DFT results

With SevenNet-0 (machine-learned potential), we obtain for As2 Eu1 Pd1 Pt1 (space group P4/nmm, No. 129) a ΔHf of -0.80 eV/atom.
Calculations on Cu7 Li1 O4 (space group C2/m, No. 12) with AM05 (remark: doubtful: it includes the strain energy of another functional's geometry) yield a ΔHf of -0.50 eV/atom.
Calculations on Ca1 O6 Sn2 Sr1 (space group Fm-3m, No. 225) with AM05 (remark: doubtful: it includes the strain energy of another functional's geometry) yield a ΔHf of -2.12 eV/atom.
Calculations on Al6 V1 Zr1 (space group P4/mmm, No. 123) with GGA-PBEsol yield a ΔHf of -0.31 eV/atom.
Calculations on Sn5Ge4Si (space group R3m) with SevenNet-l3i5 (machine-learned potential) yield a ΔHf of 0.09 eV/atom.
Calculations on WMoN2 (space group P-6m2) with GGA-PBEsol yield a ΔHf of -0.52 eV/atom.
With GGA-PBEsol, we obtain for Ag1 I1 O6 Sr2 (space group Fm-3m, No. 225) (remark: doubtful) a ΔHf of -1.56 eV/atom.
With AM05, we obtain for VNbC (space group P3m1) a ΔHf of -0.48 eV/atom.
With r²SCAN, we obtain for In3 Ni3 Sn2 (space group Pm, No. 6) a ΔHf of -0.02 eV/atom.
With PET-OMat-S (machine-learned potential), we obtain for Hf1 Si6 Ta2 (space group C222, No. 21) a ΔHf of -0.45 eV/atom.
With PET-OMAD-S (machine-learned potential), we obtain for Cu4 In6 K1 (space group P-6m2, No. 187) a ΔHf of -0.02 eV/atom.
Calculations on C2 I2 Sr1 Zr1 (space group Cm, No. 8) with GGA-PBEsol (remark: doubtful: it includes the strain energy of another functional's geometry) yield a ΔHf of -0.73 eV/atom.
Calculations on Ga1 Hg1 In1 Te4 (space group Ama2, No. 40) with optB88-vdW yield a ΔHf of -0.29 eV/atom.
Calculations on BaTaTe3 (space group P63/mmc) with GGA-PBEsol yield a ΔHf of -0.82 eV/atom.
Calculations on Sn4Se5S3 (space group Cm) (Cm order with 58% unlike pairs) with PBE+D3(BJ) yield a ΔHf of -0.44 eV/atom.
Calculations on Co1 Ge1 Ir1 Si1 (space group Pmn2_1, No. 31) with MACE-MPA-0 (machine-learned potential) yield a ΔHf of -0.45 eV/atom.
Calculations on Al3 As2 Sb1 (space group P3m1, No. 156) with GGA-PBEsol yield a ΔHf of -0.29 eV/atom.
With PBE+D3(BJ), we obtain for S1 Se1 Ta1 (space group R3m, No. 160) a ΔHf of -0.99 eV/atom.
Calculations on Hf1 Mo1 N2 (space group P4/nmm, No. 129) with MACE-MPA-0 (machine-learned potential) yield a ΔHf of -1.05 eV/atom.
With LDA, we obtain for WC-type TaC (space group P-6m2, No. 187) a ΔHf of -0.24 eV/atom. When TaC (Fm-3m) is measured, the formation enthalpy is -0.759 eV/atom (298 K).
With r²SCAN+rVV10, we obtain for Nb2 O5 (space group Pbam, No. 55) (remark: doubtful: it includes the strain energy of another functional's geometry) a ΔHf of -2.86 eV/atom. In experiments on Nb2 O5 (phase not stated), the formation enthalpy is -462.96 kcal/mol (298 K).
With PET-OMat-S (machine-learned potential), we obtain for Au1 Co1 Si2 (space group Pmn2_1, No. 31) a ΔHf of -0.11 eV/atom.
Calculations on Mg1 O1 (space group Fm-3m, No. 225) with rSCAN yield a ΔHf of -3.06 eV/atom. In experiments on Mg1 O1 (Fm-3m), the formation enthalpy is -601.6 kJ/mol.
Calculations on Ag2 F3 (space group R-3c, No. 167) with WC yield a ΔHf of -1.06 eV/atom.
With LDA, we obtain for Hf1 Ni2 Sb1 (space group P6_3/mmc, No. 194) (remark: doubtful: it includes the strain energy of another functional's geometry) a ΔHf of -0.60 eV/atom.
Calculations on T′-La2PdO4 (space group I4/mmm, No. 139) with AM05 (remark: doubtful: it includes the strain energy of another functional's geometry) yield a ΔHf of -2.37 eV/atom.
Calculations on In1 Sb1 Se3 (space group C2/m, No. 12) with PBEsol+D3(BJ) (remark: doubtful: it includes the strain energy of another functional's geometry) yield a ΔHf of -0.36 eV/atom.
With GGA-PBEsol, we obtain for Hf2Ti3O10 (space group C2/m) a ΔHf of -3.17 eV/atom.
Calculations on VBi2CrO6 (space group C2/c) with PBE+U yield a ΔHf of -2.03 eV/atom.
With r²SCAN, we obtain for Ca1 Cd1 Mg2 Se4 (space group Cm, No. 8) a ΔHf of -1.40 eV/atom.
With SevenNet-0 (machine-learned potential), we obtain for Hf1 O8 Ti2 Zr1 (space group Pm, No. 6) a ΔHf of -3.20 eV/atom.
With PBE+U, we obtain for Cu1 Fe11 O16 (space group C2, No. 5) a ΔHf of -1.60 eV/atom.